Calculated properties

With hybrid DFT (HSE06), we obtain for the (112̄0) facet of BaMg₂Zn₂Ge₂ [R3̄m, rhombohedral] (film 8.9 angstroms in thickness) a calculated band gap of 0.00 eV.
With hybrid DFT (HSE06), we obtain for a neutral S vacancy (5-fold site) in Sr4GeS5 [I4] (40-atom cell) a largest shift of a host atom of 0.150 Å.
With DFT (LDA), we obtain for a neutral Si-on-Ge antisite (site 5 of 7) in Ge7Si [P21/m] (64-atom cell, Ge-rich) (remark: doubtful: it includes the strain energy of another functional's geometry) a formation energy of -0.12 eV.
With hybrid DFT (HSE06), we obtain for the (101) facet of Ti₃Nb₂Ru₅ [P4/mmm, tetragonal] (film 9.0 angstroms in thickness) a density of states within about 0.2 eV of the Fermi level of 0.455 states/eV per atom.